Simulation summary

Formula, Space group, Theory, Magnetic moment [μ_B/atom]
BaGaSn, P63/mmc, r2SCAN meta-GGA, 0.00
NaMnF4 (sodium manganese fluoride), No. 14, r2SCAN meta-GGA, 0.00